Computed values

[DFT-r2SCAN] RuWO5 in C2/c (remark: doubtful: it includes the strain energy of another functional's geometry): energy of formation = -1.46 eV per atom
[DFT-r2SCAN] Ti7Ru in I4/mmm: reflectance at 589 nm = 56.85 %, refractive index at 589 nm = 3.310, extinction coefficient at 589 nm = 3.479, refractive index at 193 nm = 0.947, extinction coefficient at 193 nm = 1.924
[PET-OMat-S (machine-learned potential)] Na5Co2S4Br in I4mm: bulk modulus = 32 GPa
[DFT-r2SCAN] CsRbHgTe in P4/nmm: calculated band gap = 2.25 eV
[DFT-HSE06] UCo2Ge2 in I4/mmm, +0.8% biaxial strain in the (001) plane (remark: doubtful): energy relative to the unstrained cell = 0.817 meV/atom, mean in-plane stress, positive in tension = 1.158 GPa
[rev-vdW-DF2] Bi2S2Te in Immm: shear modulus (Hill average) = 9.19 GPa, Young's modulus (Hill average) = 25.36 GPa, Poisson's ratio (Hill average) = 0.379, longitudinal speed of sound in a polycrystal = 2.814 km/s, transverse speed of sound in a polycrystal = 1.240 km/s
[DFT-r2SCAN] Cs3RbSn4Bi4 in Cm: energy of formation = -0.36 eV per atom
[DFT-r2SCAN] Hf4Ag3Au5 in I4mm: density of states within about 0.4 eV of the Fermi level = 0.362 states/eV per atom
[DFT-PBEsol] NbRh2Al5 in Cm: volume = 14.9 Å³ per atom
[DFT-r2SCAN] Ag2FeCuP2O8 in P-4, +1.5% uniaxial strain along [001]: lattice constant a = 5.513 Å, lattice constant c = 6.179 Å, density = 4.642 g/cm³, mean distance to the nearest neighbour = 1.725 Å, shortest distance from Fe to its first shell of neighbours = 1.967 Å, longest distance from Fe to its first shell of neighbours = 1.967 Å
[HISS] HfTi2Ga4 in Immm: calculated band gap = 0.00 eV
[DFT-PBEsol] Re3Fe3Ga2 in Pmmm, in the Mn3Fe3Ga2 lattice: calculated band gap = 0.00 eV